{"compound": "GeSiO4", "space_group": "I41md", "system": "(110) surface, 8.6 Å film", "method": "DFT-PBEsol", "CBM depth below vacuum [eV]": 5.43}
{"compound": "tetragonal WV2MoO10", "space_group": "P-4, #81", "method": "DFT-PBEsol", "ΔEf [eV atom⁻¹]": -2.20}